DFT (r2SCAN) predicts that Hf6FeP2 (space group P-62m) has a n(Hf 5d) per atom summed over filled states of 3.1, an occupied Hf 5d band center relative to the Fermi level of -2.15 eV, a n(Fe 3d) per atom summed over filled states of 6.9, an occupied Fe 3d band center relative to the Fermi level of -2.18 eV, a n(P 3p) per atom summed over filled states of 3.7 and an occupied P 3p band center relative to the Fermi level of -4.19 eV.

DFT (r2SCAN) gives Pd8B2As (space group C2/m) an interband contribution to ε_2 at 0.5 eV of 80, an interband contribution to ε_2 at 0.75 eV of 46, an interband contribution to ε_2 at 1 eV of 28, an interband contribution to ε_2 at 1.25 eV of 20, an interband contribution to ε_2 at 1.5 eV of 18 and an interband contribution to ε_2 at 2 eV of 15.

DFT (r2SCAN) predicts that BaGa7 (space group C2/m) has a reflectance (λ = 450 nm) of 68 %, a reflectance (λ = 550 nm) of 69 %, a reflectance (λ = 633 nm) of 69 % and a reflectance (λ = 650 nm) of 69 %.

r2SCAN+U shifted to the HSE06 gap gives Al2MoF9 (space group P-3m1) a photon energy at which the direct absorption coefficient reaches 1 μm⁻¹ of 4.89 eV, a calculated onset–gap separation (E_onset − E_gap) of 0.29 eV, a photon energy at which the direct absorption coefficient reaches 10 μm⁻¹ of 7.93 eV, a linear absorption coefficient (direct transitions, 589 nm) of 0.00 per μm and a theoretical maximum power conversion efficiency of a 0.5 μm thick solar cell from direct absorption of 0.0 %.

r2SCAN+U predicts that NiPdGaF6 (space group C2/c) has a distance to the convex hull of 139 meV/atom and a theoretical density of 4.83 g cm⁻³.

DFT (r2SCAN) gives Y2Cu2Ge3 (space group Cmcm) a DOS(E_F) of 0.22 per eV per atom.

DFT (r2SCAN) gives Yb2Cu2Al (space group Immm) a magnitude of C_Q(Al) of 4.34 MHz and a position of the highest-frequency peak in the aluminum NQR spectrum of 1.29 MHz.

DFT (r2SCAN) predicts that FeCo5Ga4 (space group P4/mmm) has an unscreened Drude ħω_p of 4.28 eV, a lowest unscreened intraband plasma energy over electric-field directions of 2.29 eV, a ħω of the lowest plasmon of 18.01 eV, a percentage of solar radiation absorbed by an opaque slab of 46 %, a daylight transmission at 10 nm thickness of 22 % and a width of the hyperbolic frequency range of 0.00 eV.

DFT (r2SCAN) gives MgPtCuAl (space group F-43m) a calculated band gap of 0.0 eV.

r2SCAN+rVV10 predicts that CsHoMgCl6 (space group P312) (remark: 4f levels left out) has a calculated band gap of 6.0 eV.

DFT (r2SCAN) gives RbBeCmF6 (space group P2_1/m) a nearest-neighbour Be–F distance of 1.54 Å, a closest curium–fluorine separation of 2.35 Å and a nearest-neighbour Rb–F distance of 2.85 Å.

r2SCAN+rVV10 predicts that Y4PTe3 (space group Cmmm) has a real part of the dielectric function at 633 nm of 1.7 and an absorptive part ε_2 of the complex permittivity for 633 nm light of 4.8.

r2SCAN shifted to the HSE06 gap gives SrCaZnF6 (space group P-31c) a photon energy at which the direct absorption coefficient reaches 1 μm⁻¹ of 8.79 eV, a calculated onset–gap separation (E_onset − E_gap) of 0.99 eV, a photon energy at which the direct absorption coefficient reaches 10 μm⁻¹ of 9.29 eV, a linear absorption coefficient (direct transitions, 589 nm) of 0.00 per μm and a theoretical maximum power conversion efficiency of a 0.5 μm thick solar cell from direct absorption of 0.0 %.

DFT (r2SCAN) predicts that Ti3Mn2Ag (space group P4/mmm) has a magnetic moment of 0.0 μB/atom.

r2SCAN+U predicts that RbNa2TiF6 (space group Pnnm) has an effective mass of holes in the a direction of 31 m_e.

r2SCAN+rVV10 predicts that C2H5Cu2N5O5S (space group P2_1/c) has an elastic stiffness C11 of 103 GPa, an elastic stiffness C12 of 31.5 GPa, an elastic stiffness C13 of 28.8 GPa, an elastic stiffness C22 of 61.1 GPa, an elastic stiffness C23 of 23.0 GPa and an elastic stiffness C33 of 43.4 GPa.

DFT (r2SCAN) gives VCoIr2 (space group P4/mmm) an unscreened Drude ħω_p of 4.18 eV, a −ε_1/ε_2 at 633 nm of 0.10, a percentage of solar radiation absorbed by an opaque slab of 31 %, a daylight transmission at 10 nm thickness of 8 %, a width of the hyperbolic frequency range of 0.00 eV and an average imaginary part of the interband relative permittivity (800–2500 nm) of 71.

DFT (r2SCAN) gives CoRhIO6 (space group P-31c) a mean Bader charge on cobalt atoms of 1.50 e, a mean Bader charge on rhodium atoms of 1.45 e, a mean Bader charge on iodine atoms of 3.40 e and a mean Bader charge on oxygen atoms of -1.06 e.

DFT (r2SCAN) gives Cu2InBS4 (space group I-4) an electron effective mass of 0.25 m_e.

DFT (r2SCAN) gives ScZr2Ru4Ga (space group R-3m) a Sc 3d PDOS at E_F (states/eV/Sc atom) of 0.22, a Zr 4d PDOS at E_F (states/eV/Zr atom) of 0.39, a Ru 4d PDOS at E_F (states/eV/Ru atom) of 0.44, a Ga 4s PDOS at E_F (states/eV/Ga atom) of 0.057 and a Ga 4p PDOS at E_F (states/eV/Ga atom) of 0.26.

DFT (r2SCAN) predicts that Sr2Rh2Zn3 (space group C2/m) has a maximum ρλ over the transport axes of 28.1 ×10⁻¹⁶ Ω m².

DFT (r2SCAN) predicts that Fe3Pd12Al (space group P4/mmm) has an EFG tensor eigenvalue V_zz for Al of -0.13 ×10²¹ V/m², an EFG asymmetry (Al) of 0.00, a magnitude of C_Q(Al) of 0.476 MHz and a position of the highest-frequency peak in the aluminum NQR spectrum of 0.143 MHz.

r2SCAN+rVV10 gives BaMnSb2 (space group I4/mmm) a Ba 5d PDOS at E_F (states/eV/Ba atom) of 0.14, a Mn 3d PDOS at E_F (states/eV/Mn atom) of 0.011, a Sb 5s PDOS at E_F (states/eV/Sb atom) of 0.010 and a Sb 5p PDOS at E_F (states/eV/Sb atom) of 0.16.

DFT (r2SCAN) predicts that Sc2RuGaC (space group P4/mmm) has a reflectance (λ = 450 nm) of 50 %, a reflectance (λ = 550 nm) of 47 %, a reflectance (λ = 633 nm) of 53 % and a reflectance (λ = 650 nm) of 54 %.